Calculated properties

At the HSE12 level, Co5Al7 in Amm2 shows a total magnetic moment per atom of 0.54 μB per atom.
According to HSE06+D3, C10H10F6BrN2P in C2/m (remark: doubtful) has a conduction-band effective mass of 3.03 m_e.
At the DFT-HSE06 level, Al3NbO7 in Pnma shows a calculated lowest direct bandgap of 4.173 eV.
At the mTASK level, WCl6 in P-31m shows a calculated electronic band gap of 2.27 eV.